Simulation summary

compound; system; method; remark; quadrupole coupling C_Q of ¹¹⁵In [MHz]
amorphous InGaZnO4 of low density (5.53 g/cm³); In atom (bonded to 6 O at 2.11 to 2.62 Å), defect-free, quenched sample 7; r²SCAN with semicore states; "such values missed their lab check, which had only other elements; a learned potential made the glass"; -101